Simulation summary

According to PET-OMat-S (machine-learned potential), TiNi6Si in P4/mmm has an elastic tensor component C44 of 126.7 GPa, a ν_H of 0.298, a longitudinal sound velocity v_l (polycrystalline) of 6.450 km/s, a S-wave velocity of the polycrystalline material of 3.463 km/s and a θ_D^el of 514.8 K.

At the r²SCAN level, LaTiSbO₆ in No. 149 shows a cell volume per atom of 14 Å³ per atom.

At the GGA-PBEsol level, SrHfO₃ in No. 63 shows a cell volume per atom of 13 Å³ per atom.

According to GGA-PBEsol, Ga₃In₃P₂Sb₄ in No. 8 ((001) in-plane biaxial strain of -3%) has a longest P bond length in the first coordination shell of 2.581 Å and a relative change in the (001) interplanar spacing of 1.786 %.

According to rVV10, CHCl₃ in No. 173 (8 GPa) (remark: doubtful) has an orientationally averaged effective hole mass (harmonic average) of 2.358 mₑ.

At the GGA-PBEsol level, Zr₇Mn₂ in No. 12 shows an enthalpy of formation of 0.0 eV per atom.

At the mBJ level, Pb5Ge3O8 in I4mm shows an orientationally averaged effective hole mass (harmonic average) of 1.974 mₑ and a median optical transition energy of 5.455 eV.

At the PET-OMAD-S (machine-learned potential) level, Hf₃ScBi₂As₂ in No. 156 shows a K_0 of 98 GPa.

At the PET-MAD-S 1.6 (machine-learned potential) level, Mg₂PbH₆ in No. 162 shows a VRH shear modulus G of 21.59 GPa, a Young's modulus (Voigt–Reuss–Hill average) of 54.45 GPa, an elastic tensor component C11 of 78.22 GPa, an elastic tensor component C12 of 29.93 GPa, an elastic tensor component C13 of 24.56 GPa and an elastic tensor component C33 of 43.45 GPa.

According to GGA-PBEsol, Sn₄SO₇ in No. 146 (under +4.5% shear between [0001] and [1-100]) (remark: doubtful: the gap is so narrow that the bands may be crossed or inverted) has a calculated E_gap of 0.1 eV.

According to r²SCAN, Ca₈Ni₃Pt in No. 6 (uniaxial strain ∥ [001]: -0.8%) has a longest Ni bond length in the first coordination shell of 2.535 Å and an average lateral strain of 0.176 %.

At the QSGW level, GaBN₂ in No. 156 ((0001) in-plane biaxial strain of +2%) shows a calculated E_gap of 5.5 eV.

At the GGA-PBEsol level, CaFeOSe in No. 4 shows a cell volume per atom of 18 Å³ per atom.

At the N12-SX level, NaAgMnTe₂ in No. 8 (1.5 GPa) shows a magnetic moment per atom of 0.0 μB per atom.

At the SCAN level, Mn2RuGa in P4/mmm (at 2 GPa) shows a magnetic moment per atom of 0.0 μB per atom. Experiment gives Mn2RuGa (C1b, F-43m) a saturation moment per atom of 0.1 μB (cubic film).

At the PET-OMat-S (machine-learned potential) level, PbCd₅S₄Se₂ in No. 156 shows an enthalpy of formation of -0.6 eV per atom.

According to GGA-PBEsol, Co₅Pd₃ in No. 160 (moments aligned ferromagnetically) has a cell volume per atom of 12 Å³ per atom.

According to HSE, KLiTlAs in No. 160 has a calculated smallest valence-to-conduction band gap at the same k-point of 1.240 eV and an orientationally averaged effective hole mass (harmonic average) of 0.501 mₑ.

At the GGA-PBEsol level, TeO3 in R-3c shows an electron effective mass m* of 0.49 mₑ.

At the HSE level, Ni₃Sb in No. 194 (10 GPa) shows a calculated E_gap of 0.0 eV.

According to HSE, RbNaPo in No. 129 has a calculated smallest valence-to-conduction band gap at the same k-point of 1.944 eV and a median optical transition energy of 5.023 eV.

According to r²SCAN, Ru3Ge4 in C2/m has an enthalpy of formation of -0.1 eV per atom.

According to PET-OMat-S (machine-learned potential), Rh₄P₄Se₃S in No. 146 has an enthalpy of formation of -0.7 eV per atom.

According to r²SCAN, TiRhCoGe in No. 160 has a maximum spin magnetic moment on a single atom of 1.564 μ_B.